First-principles data

IrRh in Pmmm, -0.5% uniaxial strain along [001] | GGA-PBE | electronic density of states near the Fermi level (within about 0.2 eV): 1.161 states/eV per atom | E(ε) − E(0): 0.544 meV/atom | applied uniaxial stress (σ > 0 for tension): -2.481 GPa